With PBE, we obtain for KLaNb<sub>2</sub>O<sub>6</sub> (P4/mmm) (+1% (100) biaxial strain, out-of-plane dimension fixed) a mean nearest-neighbour (NN) spacing of 2.197 Å, a shortest bond length from O to its first coordination sphere of 2.023 Å and a longest O–neighbour distance in the first coordination sphere of 2.063 Å.
Calculations on InAlN<sub>2</sub> (P3m1) (constrained to the GaAlN<sub>2</sub> lattice) with PBEsol yield a mean nearest-neighbour (NN) spacing of 1.866 Å and a ⟨d⟩ from the In site to its 4 NNs of 2.005 Å.
Calculations on a 2D sheet of W<sub>2</sub>MoS<sub>4</sub>Se<sub>2</sub> (biaxial strain ε<sub>∥</sub> = +2%) with PBEsol yield a mean nearest-neighbour (NN) spacing of 2.434 Å, a thickness between the outermost atoms of 3.253 Å, a shortest bond length from Se to its first coordination sphere of 2.525 Å and a longest Se–neighbour distance in the first coordination sphere of 2.537 Å.
Calculations on RbNi<sub>4</sub>In<sub>6</sub> (P-6m2) (constrained to the RbAu<sub>4</sub>In<sub>6</sub> lattice) with r2SCAN yield a mean nearest-neighbour (NN) spacing of 2.803 Å and an avg. 1NN shell distance (Ni site) of 2.816 Å.
Calculations on a 2D sheet of CdTeMoO<sub>6</sub> (biaxial strain ε<sub>∥</sub> = +1%) with LDA yield a mean nearest-neighbour (NN) spacing of 1.843 Å, a thickness between the outermost atoms of 7.561 Å, a shortest bond length from Mo to its first coordination sphere of 1.685 Å and a longest Mo–neighbour distance in the first coordination sphere of 1.849 Å.
Calculations on MnAs (P63/mmc) (on the lattice of MnSb) with r2SCAN yield a mean nearest-neighbour (NN) spacing of 2.801 Å and a ⟨d⟩ from the As site to its 6 NNs of 2.801 Å.
With PBEsol, we obtain for 2H-copper scandium oxide (P6<sub>3</sub>/mmc) (-3% (0001) biaxial strain, out-of-plane dimension fixed) a mean nearest-neighbour (NN) spacing of 1.864 Å, a shortest bond length from Sc to its first coordination sphere of 2.066 Å and a longest Sc–neighbour distance in the first coordination sphere of 2.066 Å.
Calculations on LiCu6Cd (P4/mmm) with PBEsol (remark: doubtful) yield a mean nearest-neighbour (NN) spacing of 2.533 Å and a lattice parameter c of 7.251 Å.
With PBE, we obtain for Hg<sub>2</sub>SeTe (R3m) (+2% [0001] uniaxial strain, lateral dimensions fixed) a mean nearest-neighbour (NN) spacing of 2.774 Å, a shortest bond length from Se to its first coordination sphere of 2.729 Å and a longest Se–neighbour distance in the first coordination sphere of 2.783 Å.
With PBE, we obtain for sodium ferrate (Cmcm) (-2.4% (001) biaxial strain, out-of-plane dimension fixed) a mean nearest-neighbour (NN) spacing of 1.845 Å, a shortest bond length from Fe to its first coordination sphere of 1.640 Å and a longest Fe–neighbour distance in the first coordination sphere of 1.662 Å.
Calculations on YMn2O4 (C2/c) (+2% biaxial strain in the (001) plane, other dimensions held) with PBE (remark: not the ground state) yield a mean nearest-neighbour (NN) spacing of 2.044 Å, a shortest bond length from Y to its first coordination sphere of 2.263 Å and a longest Y–neighbour distance in the first coordination sphere of 2.296 Å.
Calculations on La<sub>3</sub>Sc<sub>3</sub>Tl<sub>2</sub>C<sub>2</sub> (P-4m2) (+3% (001) biaxial strain, out-of-plane dimension fixed) with PBEsol yield a mean nearest-neighbour (NN) spacing of 2.600 Å, a shortest bond length from Tl to its first coordination sphere of 3.301 Å and a longest Tl–neighbour distance in the first coordination sphere of 3.678 Å.
With PBEsol, we obtain for selenium (Pmma) (+2.4% (100) biaxial strain, out-of-plane dimension fixed) a mean nearest-neighbour (NN) spacing of 2.659 Å, a shortest bond length from Se to its first coordination sphere of 2.659 Å and a longest Se–neighbour distance in the first coordination sphere of 3.029 Å.
With PBEsol, we obtain for a 2D sheet of Ge<sub>2</sub>SSe (biaxial strain ε<sub>∥</sub> = +4%) a mean nearest-neighbour (NN) spacing of 2.432 Å, a thickness between the outermost atoms of 2.458 Å, a shortest bond length from Ge to its first coordination sphere of 2.361 Å and a longest Ge–neighbour distance in the first coordination sphere of 2.670 Å.
Calculations on a sheet of As2Te3 with PBE yield a mean nearest-neighbour (NN) spacing of 2.732 Å, a thickness between the outermost atoms of 6.084 Å, a lattice constant a of 4.046 Å, a b lattice parameter of 10.26 Å and an avg. 1NN shell distance (Te site) of 2.798 Å.
With PBE, we obtain for CoNiGeSi (Pmc2<sub>1</sub>) (-2.25% (100) biaxial strain, out-of-plane dimension fixed) a mean nearest-neighbour (NN) spacing of 2.279 Å, a shortest bond length from Si to its first coordination sphere of 2.265 Å and a longest Si–neighbour distance in the first coordination sphere of 2.690 Å.
With PBEsol, we obtain for a sheet of CuBr a mean nearest-neighbour (NN) spacing of 2.453 Å, a thickness between the outermost atoms of 3.588 Å, a lattice constant a of 3.862 Å and a ⟨d⟩ from the Br site to its 4 NNs of 2.490 Å.
Calculations on a 2D sheet of cadmium chloride (biaxial strain ε<sub>∥</sub> = +1.6%) with PBEsol yield a mean nearest-neighbour (NN) spacing of 2.642 Å, a thickness between the outermost atoms of 2.810 Å, a shortest bond length from Cl to its first coordination sphere of 2.642 Å and a longest Cl–neighbour distance in the first coordination sphere of 2.642 Å.
With PBE, we obtain for In<sub>2</sub>AsSb (P-4m2) a mean nearest-neighbour (NN) spacing of 2.740 Å, a lattice constant a of 4.524 Å, a lattice parameter c of 6.385 Å and a ⟨d⟩ from the In site to its 4 NNs of 2.770 Å.
With PBE, we obtain for SrMn<sub>2</sub>O<sub>4</sub> (Fddd) (constrained to the CaMn<sub>2</sub>O<sub>4</sub> lattice) a mean nearest-neighbour (NN) spacing of 1.964 Å and a ⟨d⟩ from the Sr site to its 4 NNs of 2.350 Å.
With PBE, we obtain for NbMoCN (R3m) (-3% (0001) biaxial strain, out-of-plane dimension fixed) a mean nearest-neighbour (NN) spacing of 2.109 Å, a shortest bond length from N to its first coordination sphere of 2.173 Å and a longest N–neighbour distance in the first coordination sphere of 2.323 Å.
Calculations on Rb<sub>2</sub>Sn<sub>2</sub>O<sub>3</sub> (R-3m) (+1% (0001) biaxial strain, out-of-plane dimension fixed) with PBE yield a mean nearest-neighbour (NN) spacing of 2.392 Å, a shortest bond length from O to its first coordination sphere of 2.092 Å and a longest O–neighbour distance in the first coordination sphere of 2.092 Å.
With PBE, we obtain for Ni<sub>4</sub>GeSi<sub>3</sub> (Pm) (+2.25% shear deformation between [100] and [001]) a mean nearest-neighbour (NN) spacing of 2.305 Å, a shortest bond length from Si to its first coordination sphere of 2.273 Å and a longest Si–neighbour distance in the first coordination sphere of 2.754 Å.
With PBE, we obtain for Y<sub>2</sub>TaAsO<sub>8</sub> (Cm) (-3% (100) biaxial strain, out-of-plane dimension fixed) a mean nearest-neighbour (NN) spacing of 1.924 Å, a shortest bond length from O to its first coordination sphere of 1.729 Å and a longest O–neighbour distance in the first coordination sphere of 2.293 Å.
With PBE, we obtain for ZrCu<sub>2</sub>Al (Fm-3m) (constrained to the ZrCu<sub>2</sub>Cd lattice) a mean nearest-neighbour (NN) spacing of 2.778 Å and a ⟨d⟩ from the Al site to its 8 NNs of 2.778 Å.
Calculations on MgSnTa<sub>2</sub>O<sub>8</sub> (Amm2) (constrained to the MgSnV<sub>2</sub>O<sub>8</sub> lattice) with PBE yield a mean nearest-neighbour (NN) spacing of 1.921 Å and a ⟨d⟩ from the Ta site to its 6 NNs of 1.988 Å.
With PBEsol, we obtain for Ti<sub>2</sub>W<sub>5</sub> (Fmmm) (+2% [100] uniaxial strain, lateral dimensions fixed) a mean nearest-neighbour (NN) spacing of 2.732 Å, a shortest bond length from Ti to its first coordination sphere of 2.749 Å and a longest Ti–neighbour distance in the first coordination sphere of 2.758 Å.
Calculations on L1₀-ordered AuAg (+1% (100) biaxial strain, out-of-plane dimension fixed) with PBE yield a mean nearest-neighbour (NN) spacing of 2.910 Å, a shortest bond length from Ag to its first coordination sphere of 2.910 Å and a longest Ag–neighbour distance in the first coordination sphere of 2.966 Å.
Calculations on a 2D sheet of PdTa<sub>2</sub>S<sub>4</sub>Se<sub>2</sub> (biaxial strain ε<sub>∥</sub> = +2%) with PBE yield a mean nearest-neighbour (NN) spacing of 2.467 Å, a thickness between the outermost atoms of 3.575 Å, a shortest bond length from Ta to its first coordination sphere of 2.501 Å and a longest Ta–neighbour distance in the first coordination sphere of 2.781 Å.
With PBEsol, we obtain for CuTiF6 (P-1) (on the lattice of CuSnF6) a mean nearest-neighbour (NN) spacing of 1.877 Å and a ⟨d⟩ from the Ti site to its 6 NNs of 1.877 Å.
Calculations on TiNbCl6 (Fm-3m) (on the lattice of ZrNbCl6) with PBEsol yield a mean nearest-neighbour (NN) spacing of 2.438 Å and a ⟨d⟩ from the Ti site to its 6 NNs of 2.437 Å.
Calculations on Mg<sub>4</sub>GeSiO<sub>8</sub> (P3m1) (+1.6% [0001] uniaxial strain, lateral dimensions fixed) with r2SCAN yield a mean nearest-neighbour (NN) spacing of 1.810 Å, a shortest bond length from Si to its first coordination sphere of 1.635 Å and a longest Si–neighbour distance in the first coordination sphere of 1.659 Å.